Computed values

When MoO2Cl2 adsorbed on a full inhibitor layer of HCOOH (bound by HCOOH + OH* → CHO2* + H2O; 4.1 per nm²) on amorphous SiO2 with 4.1 OH per nm² (1.45 nm² cell) is calculated with optB88-vdW//r2SCAN+rVV10 (remark: not checked against measurements; one patch of a glass that a learned potential made; the slab has a lower form), the molecular adsorption energy (negative if bound) is -0.98 eV. When a Ga atom (neighbours O at 1.81, 1.83 and 1.85 Å; H at 1.64 Å; nearest metal Zn at 2.74 Å; 1.64 Å from the defect) at an O vacancy holding one H (charge -1; as H on metal; the missing O was bonded to 2 Ga and 1 Zn; nearest metals Ga at 1.8 Å, Ga at 1.9 Å, Zn at 2.4 Å, Zn at 3.1 Å and Zn at 3.3 Å) in low-density non-crystalline InGaZnO4 (mass density 5.24 g/cm³) is calculated with HSE06 ΔSCF on r2SCAN geometries (remark: not checked against measurements; a learned potential made the glass; metals trap two of the electrons, and in HSE06 such forms are almost never as stable as charge +1; without the cell's charged background, about 0.2 eV higher per unit of positive charge), the core-level Ga 2p binding-energy shift (relative to its element's mean in the defect-free film) is 0.14 eV.